Relaxed structures from a DFT study of Pd on Ge's site at the Lomer edge dislocation in Ge (Fd-3m)

They can include metastable forms and reference structures, such as a clean host or a free molecule. Learned potentials proposed many of the starting structures, and made any amorphous part.

The defect in the dipole's cell (Ge559Pd, charge -2), relaxed in r2SCAN:
560
Lattice="19.962 -20.1924 -2.0262 19.9653 20.1924 1.9898 0 0 16.0607" pbc="T T T"
Ge 20.043 -18.033 -0.019
Ge 22.149 -16.59 -0.021
Ge 18.165 -16.547 -0.018
Ge 20.489 -12.266 -0.019
Ge 24.502 -12.27 -0.024
Ge 16.586 -12.205 -0.015
Ge 12.656 -12.082 -0.012
Ge 14.662 -10.757 -0.013
Ge 18.56 -10.785 -0.015
Ge 22.501 -10.818 -0.021
Ge 26.573 -10.848 -0.027
Ge 8.648 -6.775 -0.007
Ge 12.65 -6.765 -0.011
Ge 16.541 -6.578 -0.003
Ge 20.409 -6.477 -0.015
Ge 24.442 -6.453 -0.026
Ge 28.576 -6.331 -0.037
Ge 32.657 -6.305 -0.034
Ge 10.646 -5.474 -0.009
Ge 6.784 -5.265 -0.007
Ge 14.515 -5.254 -0.01
Ge 18.383 -5.019 -0.001
Ge 22.353 -5.025 -0.016
Ge 26.434 -4.983 -0.036
Ge 34.815 -4.954 -0.033
Ge 30.612 -4.777 -0.031
Ge 9.404 -1.308 -0.009
Ge 11.899 -1.305 -0.01
Ge 5.638 -0.821 -0.004
Ge 15.673 -0.805 -0.014
Ge 1.604 -0.745 -0.003
Ge 19.718 -0.733 -0.022
Ge 23.719 -0.722 0.018
Ge 37.49 -0.69 -0.036
Ge 27.815 -0.56 -0.02
Ge 33.383 -0.551 -0.032
Ge 19.681 -19.443 1.989
Ge 22.332 -15.154 1.987
Ge 18.351 -15.129 1.99
Ge 20.391 -13.695 1.988
Ge 24.424 -13.737 1.984
Ge 16.513 -13.578 1.993
Ge 10.644 -9.426 1.998
Ge 14.668 -9.413 1.994
Ge 18.566 -9.388 1.992
Ge 22.506 -9.363 1.986
Ge 26.577 -9.345 1.981
Ge 30.613 -9.342 1.977
Ge 8.626 -8.108 2
Ge 12.657 -8.099 1.996
Ge 16.595 -7.965 1.995
Ge 20.497 -7.909 1.991
Ge 24.511 -7.917 1.984
Ge 28.597 -7.836 1.979
Ge 10.653 -4.171 1.998
Ge 6.875 -3.902 2
Ge 14.438 -3.889 1.997
Ge 18.219 -3.579 2.014
Ge 22.211 -3.58 1.984
Ge 26.317 -3.543 1.967
Ge 34.949 -3.491 1.975
Ge 30.61 -3.24 1.974
Ge 8.879 -2.597 1.998
Ge 12.426 -2.595 1.998
Ge 5.194 -2.219 2.003
Ge 16.116 -2.201 1.996
Ge 20.121 -2.089 2.009
Ge 24.174 -2.142 2.014
Ge 37.147 -2.109 1.971
Ge 28.254 -1.981 1.982
Ge 32.976 -1.97 1.975
Ge 8.275 1.974 2.002
Ge 13.012 1.98 1.994
Ge 4.104 2.114 2.005
Ge 17.169 2.144 1.991
Ge 25.122 2.188 2.011
Ge 36.056 2.224 1.973
Ge 28.82 2.594 1.984
Ge 32.373 2.605 1.977
Ge 10.644 3.242 1.997
Ge 6.302 3.496 2.001
Ge 14.975 3.51 1.992
Ge 19.071 3.647 1.972
Ge 22.999 3.553 2.034
Ge 26.8 3.879 1.99
Ge 34.376 3.909 1.975
Ge 30.593 4.172 1.98
Ge 8.622 7.826 1.998
Ge 12.668 7.828 1.995
Ge 16.731 7.936 1.989
Ge 20.752 7.916 1.993
Ge 24.653 7.965 1.988
Ge 28.589 8.099 1.982
Ge 10.649 9.333 1.996
Ge 14.672 9.36 1.992
Ge 18.744 9.372 1.99
Ge 22.684 9.392 1.987
Ge 26.579 9.415 1.984
Ge 30.603 9.427 1.98
Ge 24.737 13.583 1.984
Ge 16.826 13.743 1.992
Ge 20.859 13.7 1.989
Ge 22.899 15.133 1.987
Ge 18.919 15.16 1.99
Ge 21.057 2.087 2.102
Ge 20.043 -18.033 3.997
Ge 22.149 -16.59 3.994
Ge 18.164 -16.548 3.997
Ge 20.49 -12.266 3.996
Ge 24.502 -12.269 3.992
Ge 16.586 -12.205 4.001
Ge 12.656 -12.083 4.002
Ge 14.661 -10.757 4.001
Ge 18.56 -10.786 3.999
Ge 22.501 -10.816 3.993
Ge 26.573 -10.847 3.99
Ge 8.647 -6.775 4.007
Ge 12.649 -6.765 4.003
Ge 16.536 -6.586 4
Ge 20.414 -6.475 3.996
Ge 24.444 -6.448 3.991
Ge 28.577 -6.328 3.988
Ge 32.657 -6.303 3.984
Ge 10.646 -5.475 4.005
Ge 6.784 -5.265 4.008
Ge 14.514 -5.256 4.002
Ge 18.377 -5.032 3.997
Ge 22.357 -5.018 3.993
Ge 26.438 -4.978 3.991
Ge 34.816 -4.954 3.983
Ge 30.614 -4.772 3.987
Ge 9.406 -1.308 4.006
Ge 11.9 -1.304 4.006
Ge 5.637 -0.821 4.011
Ge 15.677 -0.798 3.999
Ge 23.692 -0.777 3.995
Ge 1.604 -0.745 4.013
Ge 37.491 -0.69 3.979
Ge 19.793 -0.584 3.99
Ge 27.836 -0.571 3.989
Ge 33.385 -0.551 3.983
Ge 7.867 0.556 4.009
Ge 13.433 0.566 4.002
Ge 3.76 0.695 4.013
Ge 17.547 0.736 3.997
Pd 21.753 0.745 3.998
Ge 25.571 0.745 3.992
Ge 35.613 0.825 3.98
Ge 29.364 1.299 3.986
Ge 31.853 1.318 3.986
Ge 10.644 4.779 4.005
Ge 6.435 4.959 4.009
Ge 14.842 4.968 4.002
Ge 22.87 5.036 3.995
Ge 18.87 5.052 3.996
Ge 26.732 5.254 3.989
Ge 34.466 5.27 3.984
Ge 30.601 5.477 3.987
Ge 8.594 6.309 4.007
Ge 12.692 6.315 4.005
Ge 16.803 6.481 4
Ge 20.835 6.483 3.997
Ge 24.711 6.587 3.992
Ge 28.596 6.765 3.989
Ge 32.6 6.776 3.985
Ge 18.748 10.824 3.999
Ge 22.69 10.79 3.993
Ge 26.586 10.759 3.991
Ge 14.675 10.858 4.001
Ge 24.664 12.21 3.992
Ge 16.749 12.276 4
Ge 20.762 12.271 3.995
Ge 12.668 12.373 4.003
Ge 19.101 16.595 3.998
Ge 23.085 16.552 3.995
Ge 21.207 18.039 3.995
Ge 21.053 2.093 5.889
Ge 19.681 -19.443 6.005
Ge 22.332 -15.154 6.002
Ge 18.351 -15.129 6.005
Ge 20.391 -13.695 6.003
Ge 24.425 -13.737 5.999
Ge 16.513 -13.578 6.008
Ge 10.644 -9.427 6.012
Ge 14.668 -9.413 6.008
Ge 18.566 -9.388 6.005
Ge 22.506 -9.363 6.001
Ge 26.577 -9.344 5.998
Ge 30.613 -9.34 5.998
Ge 8.627 -8.108 6.015
Ge 12.657 -8.099 6.01
Ge 16.595 -7.964 6.005
Ge 20.497 -7.909 6.001
Ge 24.511 -7.916 5.997
Ge 28.596 -7.834 6
Ge 10.651 -4.172 6.013
Ge 6.874 -3.903 6.015
Ge 14.437 -3.889 6.008
Ge 18.219 -3.574 5.976
Ge 22.208 -3.58 5.999
Ge 26.317 -3.54 6.014
Ge 34.951 -3.489 5.991
Ge 30.611 -3.237 5.997
Ge 8.878 -2.598 6.013
Ge 12.425 -2.597 6.013
Ge 5.194 -2.22 6.018
Ge 16.114 -2.198 6.003
Ge 20.123 -2.084 5.978
Ge 24.171 -2.142 5.975
Ge 37.148 -2.109 5.987
Ge 28.254 -1.98 5.995
Ge 32.978 -1.97 5.99
Ge 8.275 1.974 6.016
Ge 13.014 1.98 6.011
Ge 4.104 2.115 6.021
Ge 17.17 2.143 6.003
Ge 25.118 2.187 5.971
Ge 36.055 2.224 5.989
Ge 28.819 2.594 5.988
Ge 32.372 2.605 5.995
Ge 10.645 3.242 6.013
Ge 6.302 3.496 6.016
Ge 14.976 3.51 6.013
Ge 19.067 3.65 6.024
Ge 22.997 3.555 5.961
Ge 26.797 3.878 5.988
Ge 34.376 3.908 5.993
Ge 30.591 4.172 5.992
Ge 8.622 7.828 6.015
Ge 12.668 7.831 6.013
Ge 16.731 7.937 6.009
Ge 20.751 7.917 6
Ge 24.653 7.966 5.996
Ge 28.589 8.099 5.996
Ge 10.648 9.336 6.015
Ge 14.672 9.361 6.011
Ge 18.744 9.372 6.007
Ge 22.684 9.392 6
Ge 26.579 9.415 5.998
Ge 30.603 9.427 5.994
Ge 24.737 13.583 5.999
Ge 16.826 13.744 6.008
Ge 20.859 13.7 6.004
Ge 22.899 15.134 6.002
Ge 18.919 15.16 6.005
Ge 20.044 -18.033 8.012
Ge 22.15 -16.589 8.009
Ge 18.165 -16.547 8.012
Ge 20.489 -12.266 8.011
Ge 24.502 -12.269 8.007
Ge 16.586 -12.205 8.015
Ge 12.656 -12.083 8.017
Ge 14.661 -10.757 8.014
Ge 18.559 -10.785 8.013
Ge 22.501 -10.818 8.007
Ge 26.573 -10.848 8.005
Ge 8.646 -6.778 8.024
Ge 12.649 -6.765 8.017
Ge 16.541 -6.577 8.003
Ge 20.408 -6.477 8.006
Ge 24.441 -6.452 8.007
Ge 28.575 -6.327 8.015
Ge 32.656 -6.302 8.002
Ge 10.645 -5.476 8.021
Ge 6.784 -5.266 8.023
Ge 14.515 -5.254 8.015
Ge 18.384 -5.016 7.993
Ge 22.352 -5.025 8.003
Ge 26.432 -4.981 8.017
Ge 34.816 -4.953 7.998
Ge 30.611 -4.775 8.001
Ge 9.404 -1.309 8.021
Ge 11.898 -1.305 8.021
Ge 5.638 -0.821 8.027
Ge 15.671 -0.805 8.013
Ge 1.604 -0.744 8.028
Ge 19.717 -0.733 8.011
Ge 23.718 -0.72 7.969
Ge 37.49 -0.689 7.994
Ge 27.815 -0.56 7.997
Ge 33.383 -0.551 7.997
Ge 7.867 0.556 8.024
Ge 13.433 0.562 8.016
Ge 3.761 0.695 8.028
Ge 17.549 0.711 8.002
Ge 21.583 0.789 7.96
Ge 25.579 0.816 7.995
Ge 35.612 0.825 7.996
Ge 29.35 1.308 7.999
Ge 31.844 1.313 8
Ge 10.646 4.779 8.021
Ge 6.436 4.96 8.024
Ge 14.846 4.969 8.019
Ge 22.858 5.013 7.979
Ge 18.876 5.066 8.025
Ge 26.729 5.249 7.994
Ge 34.466 5.271 8
Ge 30.6 5.476 8
Ge 8.595 6.309 8.023
Ge 12.695 6.315 8.022
Ge 16.802 6.485 8.024
Ge 20.842 6.488 8.009
Ge 24.702 6.573 7.99
Ge 28.593 6.763 8.001
Ge 32.598 6.776 7.999
Ge 18.749 10.826 8.014
Ge 22.691 10.79 8.006
Ge 26.587 10.759 8.005
Ge 14.674 10.861 8.018
Ge 24.664 12.209 8.006
Ge 16.749 12.278 8.016
Ge 20.762 12.272 8.011
Ge 12.667 12.376 8.02
Ge 19.102 16.595 8.013
Ge 23.085 16.552 8.01
Ge 21.207 18.039 8.01
Ge 19.681 -19.442 10.02
Ge 22.332 -15.154 10.017
Ge 18.351 -15.128 10.021
Ge 20.391 -13.694 10.018
Ge 24.425 -13.737 10.014
Ge 16.513 -13.577 10.023
Ge 10.643 -9.429 10.027
Ge 14.67 -9.409 10.019
Ge 18.564 -9.387 10.019
Ge 22.503 -9.364 10.015
Ge 26.576 -9.346 10.013
Ge 30.613 -9.342 10.015
Ge 8.622 -8.115 10.03
Ge 12.656 -8.099 10.025
Ge 16.598 -7.958 10.014
Ge 20.495 -7.908 10.016
Ge 24.508 -7.919 10.013
Ge 28.596 -7.838 10.017
Ge 10.648 -4.172 10.028
Ge 6.873 -3.903 10.03
Ge 14.432 -3.893 10.025
Ge 18.191 -3.624 10.016
Ge 22.17 -3.6 10.014
Ge 26.269 -3.506 10.011
Ge 34.945 -3.489 10.006
Ge 30.598 -3.238 10.008
Ge 8.876 -2.597 10.028
Ge 12.422 -2.598 10.028
Ge 5.193 -2.22 10.034
Ge 16.112 -2.207 10.02
Ge 20.07 -2.142 10.017
Ge 24.08 -2.103 10.003
Ge 37.145 -2.109 10.002
Ge 28.229 -1.967 10.009
Ge 32.97 -1.968 10.005
Ge 8.278 1.974 10.032
Ge 13.023 1.976 10.025
Ge 4.105 2.114 10.036
Ge 17.191 2.117 10.016
Ge 21.176 2.148 10.006
Ge 25.131 2.21 10.006
Ge 36.056 2.224 10.004
Ge 28.824 2.6 10.008
Ge 32.372 2.601 10.008
Ge 10.651 3.242 10.029
Ge 6.304 3.496 10.032
Ge 14.993 3.502 10.024
Ge 19.093 3.622 10.019
Ge 23.053 3.634 10.014
Ge 26.813 3.894 10.009
Ge 34.375 3.907 10.008
Ge 30.598 4.175 10.009
Ge 8.623 7.828 10.031
Ge 12.67 7.83 10.029
Ge 16.73 7.941 10.028
Ge 20.756 7.919 10.016
Ge 24.649 7.956 10.003
Ge 28.588 8.096 10.009
Ge 10.65 9.334 10.032
Ge 14.672 9.365 10.029
Ge 18.745 9.372 10.021
Ge 22.688 9.393 10.014
Ge 26.576 9.409 10.008
Ge 30.601 9.425 10.008
Ge 24.737 13.581 10.014
Ge 16.827 13.745 10.024
Ge 20.86 13.7 10.019
Ge 22.9 15.133 10.017
Ge 18.92 15.16 10.02
Ge 20.044 -18.033 12.027
Ge 22.15 -16.589 12.024
Ge 18.165 -16.547 12.027
Ge 20.488 -12.265 12.026
Ge 24.5 -12.27 12.022
Ge 16.586 -12.202 12.03
Ge 12.659 -12.078 12.034
Ge 26.572 -10.85 12.019
Ge 18.559 -10.782 12.029
Ge 22.499 -10.816 12.023
Ge 14.665 -10.749 12.031
Ge 8.645 -6.778 12.036
Ge 12.647 -6.766 12.033
Ge 16.529 -6.595 12.03
Ge 20.406 -6.484 12.026
Ge 24.436 -6.454 12.021
Ge 28.561 -6.318 12.019
Ge 32.651 -6.301 12.015
Ge 10.643 -5.477 12.035
Ge 6.783 -5.267 12.038
Ge 14.513 -5.256 12.032
Ge 18.369 -5.045 12.027
Ge 22.349 -5.029 12.024
Ge 26.41 -4.96 12.021
Ge 34.812 -4.953 12.013
Ge 30.604 -4.771 12.017
Ge 9.404 -1.309 12.036
Ge 11.898 -1.307 12.036
Ge 5.637 -0.821 12.041
Ge 15.669 -0.813 12.03
Ge 1.603 -0.745 12.043
Ge 19.703 -0.742 12.025
Ge 23.72 -0.706 12.025
Ge 37.489 -0.689 12.01
Ge 27.814 -0.557 12.02
Ge 33.381 -0.551 12.013
Ge 7.867 0.556 12.039
Ge 13.435 0.559 12.033
Ge 3.76 0.695 12.043
Ge 17.545 0.706 12.027
Ge 21.58 0.759 12.024
Ge 25.585 0.825 12.022
Ge 35.611 0.825 12.011
Ge 29.35 1.311 12.017
Ge 31.844 1.314 12.017
Ge 10.648 4.779 12.036
Ge 6.437 4.959 12.04
Ge 14.856 4.961 12.032
Ge 18.896 5.047 12.026
Ge 22.88 5.052 12.025
Ge 26.735 5.256 12.02
Ge 34.467 5.27 12.015
Ge 30.604 5.478 12.018
Ge 8.596 6.308 12.037
Ge 12.701 6.31 12.035
Ge 16.816 6.474 12.03
Ge 20.845 6.495 12.027
Ge 24.72 6.598 12.023
Ge 28.599 6.767 12.019
Ge 32.602 6.779 12.016
Ge 26.581 10.747 12.022
Ge 18.751 10.825 12.029
Ge 22.693 10.788 12.024
Ge 14.673 10.865 12.033
Ge 24.665 12.208 12.022
Ge 16.75 12.277 12.031
Ge 20.764 12.27 12.026
Ge 12.666 12.376 12.035
Ge 19.1 16.595 12.028
Ge 23.084 16.552 12.025
Ge 21.206 18.039 12.025
Ge 19.681 -19.443 14.035
Ge 22.331 -15.154 14.032
Ge 18.351 -15.128 14.035
Ge 20.39 -13.694 14.033
Ge 24.424 -13.737 14.029
Ge 16.513 -13.576 14.038
Ge 10.645 -9.426 14.044
Ge 14.671 -9.409 14.043
Ge 18.565 -9.387 14.039
Ge 22.504 -9.364 14.032
Ge 26.576 -9.346 14.026
Ge 30.613 -9.345 14.02
Ge 8.627 -8.108 14.046
Ge 12.658 -8.097 14.042
Ge 16.598 -7.958 14.046
Ge 20.495 -7.909 14.037
Ge 24.509 -7.919 14.029
Ge 28.597 -7.839 14.02
Ge 10.648 -4.173 14.043
Ge 6.873 -3.903 14.045
Ge 14.432 -3.893 14.041
Ge 18.191 -3.624 14.036
Ge 22.17 -3.599 14.032
Ge 26.269 -3.507 14.031
Ge 34.946 -3.49 14.021
Ge 30.598 -3.237 14.024
Ge 8.876 -2.597 14.044
Ge 12.422 -2.599 14.043
Ge 5.193 -2.22 14.049
Ge 16.112 -2.207 14.04
Ge 20.07 -2.142 14.034
Ge 24.082 -2.104 14.045
Ge 37.145 -2.109 14.017
Ge 28.23 -1.968 14.03
Ge 32.971 -1.968 14.021
Ge 8.277 1.973 14.047
Ge 13.024 1.975 14.041
Ge 17.191 2.117 14.039
Ge 21.177 2.147 14.042
Ge 25.131 2.21 14.037
Ge 36.055 2.224 14.019
Ge 28.824 2.6 14.027
Ge 32.372 2.601 14.025
Ge 10.65 3.241 14.043
Ge 6.303 3.495 14.047
Ge 14.994 3.502 14.041
Ge 19.093 3.621 14.035
Ge 23.053 3.634 14.037
Ge 26.813 3.894 14.029
Ge 34.375 3.908 14.023
Ge 30.598 4.175 14.025
Ge 8.622 7.826 14.044
Ge 12.672 7.827 14.041
Ge 16.733 7.939 14.032
Ge 20.757 7.918 14.037
Ge 24.649 7.954 14.043
Ge 28.589 8.097 14.029
Ge 10.652 9.329 14.043
Ge 14.674 9.361 14.035
Ge 18.747 9.372 14.037
Ge 22.689 9.393 14.034
Ge 26.577 9.408 14.036
Ge 30.603 9.427 14.026
Ge 24.736 13.581 14.029
Ge 16.825 13.745 14.038
Ge 20.859 13.7 14.034
Ge 22.899 15.133 14.032
Ge 18.918 15.16 14.035
Ge 4.104 2.114 14.051
Ge 13.434 0.562 16.049
Ge 25.579 0.816 16.049
Ge 35.612 0.825 16.026
Ge 29.351 1.308 16.034
Ge 31.845 1.313 16.033
Ge 14.847 4.967 16.045
Ge 18.88 5.063 16.03
Ge 26.731 5.248 16.044
Ge 34.466 5.272 16.029
Ge 30.601 5.477 16.034
Ge 12.695 6.312 16.048
Ge 16.804 6.481 16.037
Ge 20.844 6.488 16.047
Ge 28.594 6.764 16.037
Ge 32.6 6.779 16.03
Ge 18.749 10.825 16.045
Ge 22.691 10.79 16.041
Ge 26.587 10.759 16.038
Ge 14.675 10.858 16.044
Ge 24.664 12.209 16.038
Ge 16.748 12.277 16.045
Ge 20.762 12.272 16.041
Ge 12.667 12.372 16.046
Ge 19.1 16.595 16.043
Ge 23.084 16.552 16.04
Ge 21.206 18.038 16.04
Ge 7.867 0.556 16.055
Ge 3.76 0.695 16.058
Ge 17.55 0.712 16.053
Ge 21.586 0.788 16.089
Ge 10.645 4.778 16.05
Ge 6.435 4.959 16.055
Ge 22.857 5.009 16.072
Ge 8.594 6.307 16.051
Ge 24.703 6.57 16.056
